At the r2SCAN+rVV10 level, CaSb2 (space group P21/m) shows an energy of formation of -0.7 eV per atom. At the r2SCAN level, TbNi2Sn2 (space group P4/nmm) shows an energy of formation of -0.5 eV per atom. At the HSE06 level, tellurium dichloride (space group P21/m) shows a calculated least direct gap of 1.46 eV. At the r2SCAN level, B1 scandium monosulfide shows a density of 3.61 g/cm³, an energy above competing phases of 13 meV/atom and a states at Fermi level of 0.52 per eV per atom. In experiments on it, the density is 3.66 g/cm³ (NaCl type, 298 K). At the r2SCAN level, layered alpha-lithium aluminate shows an electronic permittivity of 2.91, a lowest optical vibration of 254 cm⁻¹, a highest vibration at Γ, with the longitudinal shift of 854 cm⁻¹ and a polar coupling factor 1/ε∞ − 1/ε0 of 0.254. At the r2SCAN+rVV10 level, Rb2HfBr6 (space group P63mc) shows a mean electron mass of 2.90 electron masses. According to RPBE, Tc2AlSi2 (space group I4/mmm) (compare: mixture) has a volume in RPBE of 13.64 Å³ per atom, a formation energy in RPBE of -0.561 eV per atom and a largest moment on an atom in RPBE of 0.00 μB. At the r2SCAN level, Ba2NiSi (space group Pmmn) shows a density of 5.06 g/cm³, an energy above competing phases of 74 meV/atom, a cohesive energy of 3.68 eV/atom and a states at Fermi level of 0.85 per eV per atom. According to PBEsol, at 300 K with vibrations, TcSiP (space group Cm) has a volume at 300 K with vibrations by PBEsol of 13.94 Å³ per atom. According to r2SCAN, Mg3Pt2Hg (space group P4/mmm) has an energy of formation of -0.7 eV per atom. At the r2SCAN level, Ba2Mn2SbAsF2 (space group P4/nmm) shows a mean electron mass of 2.81 electron masses. According to PBE, CoAlV2O8 (space group Cm) has a static permittivity of 20.